Calculated properties

compound, symmetry, case, functional, result, lab value
Ta, "Im-3m, no. 229", under a constant hydrostatic tension of 2 GPa, DFT (PBEsol), cell parameter a 3.291 angstrom, "Ta (bcc, Im-3m) at ambient pressure: a = 3.3 Å (298 K)"
the gas-phase dissociative ionization e⁻ + PhNHMe → C7H8N⁺ (SMILES C[N]c1ccccc1) + H + 2 e⁻, -, parent molecule: N-methylaniline, ωB97M-V//ωB97X-D3(BJ), thermodynamic threshold energy at 0 K 11.38 eV, -